PET-OMAD-S (machine-learned potential) predicts that ordered Hf0.5Zr0.5S2 (P2_1/c, no. 14) has a formation energy per atom of -1.50 eV/atom.

HSE06@PBE predicts that Li2HfWO6 (R3, no. 146) (+3.6% strain along [0001], no Poisson relaxation) has a calculated Eg (direct) of 4.804 eV.

HSE03 predicts that ZnSe has a calculated energy band gap of 2.08 eV. Measurements on ZnSe (F-43m) find a band gap of 2.8 eV (0 K).

LDA gives ilmenite (TiFeO3) (+2.4% (0001) biaxial strain) a DOS within ~0.2 eV of EF of 0.362 states/eV per atom, a spin polarization near the Fermi level of -100 %, a maximum site-projected spin moment of 3.682 Bohr magnetons, a total energy per atom referenced to zero strain of 13.35 meV per atom and an average in-plane normal stress (+ tensile, − compressive) of 9.002 GPa. Measurements on unstrained TiFeO3 (ilmenite, R-3) find an ordered moment of 4 μB (for Fe).

MACE-MPA-0 (machine-learned potential) gives Ni6Sn2BiSb (Pmm2) a modulus of rigidity (Hill average) of 45.98 GPa, a modulus of elasticity (Hill average) of 121.5 GPa, a polycrystalline Poisson's ratio ν (Hill average) of 0.322, an aggregate compressional wave velocity VP of 4.323 km s⁻¹, a transverse wave speed cT in a polycrystalline solid of 2.216 km s⁻¹ and a Debye temperature from elastic wave velocities of 291.3 K.

optB88-vdW predicts that HfAlC2 (R-3m, no. 166) (+2% (0001) biaxial strain) has a DOS within ~0.2 eV of EF of 0.517 states/eV per atom and a ⟨vF⟩ of 4.545 10⁵ m/s.

PW91 gives ordered Zr0.25Ti0.75Si0.75Ge0.25 (Pm, no. 6) a DOS within ~0.2 eV of EF of 0.312 states/eV per atom.

PBE gives AgAlMo2O8 (P2, no. 3) (-1.5% (001) biaxial strain) a distance from silver to the furthest atom in its first coordination sphere of 2.342 Å and a strain perpendicular to the (001) plane of 1.224 %.